Calculated properties

According to PBE, the (100) facet of orthorhombic perovskite SrRuO3 (thickness t = 5.5 Å) has a work function of 4.32 eV. As measured, SrRuO3 (Pnma) has a work function of 4.95 eV.